{"formula": "Pt4PdV3", "sg": "Pmmm", "xc": "r2SCAN meta-GGA", "E_f [eV atom⁻¹]": -0.55}
{"formula": "SmNd2Li3Te6", "sg": "C2/m", "xc": "r2SCAN+rVV10", "cell volume per atom [Å3/atom]": 29.9}
{"formula": "IrCoTa", "sg": "C2/m", "case": "Ir-193 Moessbauer spectrometry", "xc": "r2SCAN meta-GGA", "chemical isomer shift of Ir relative to iridium metal [mm/s]": 1.56}
{"formula": "NpMg3Rb2F12", "sg": "R-3m", "xc": "r2SCAN+U", "calculated band gap [eV]": 2.50}
{"formula": "BaLa2Si6", "sg": "P6/mmm", "xc": "r2SCAN meta-GGA", "imaginary part of the dielectric constant due to interband transitions at 3 eV": 10, "imaginary part of the dielectric constant due to interband transitions at 5 eV": 7.2}
{"formula": "UBi2Na3Te6", "sg": "C2/m", "xc": "HSE06 hybrid DFT", "calculated Eg (direct) [eV]": 1.66}
{"formula": "Ir6RhFe2", "sg": "P-1", "xc": "r2SCAN meta-GGA", "Fermi-level density of states g(EF) in the presence of SOC [per eV per atom]": 0.91, "cohesive energy with SOC [eV atom⁻¹]": 5.92}
{"formula": "K2B2Se7", "sg": "C2/c", "xc": "r2SCAN+rVV10 shifted to the HSE06 gap", "refractive index n (λ → ∞)": 2.30, "electronic part of the relative permittivity (εel)": 5.30, "refractive index at 589 nm": 2.45, "long-wavelength refractive-index anisotropy": 0.426, "birefringence (λ = 589 nm)": 0.566, "Vd": 9.9}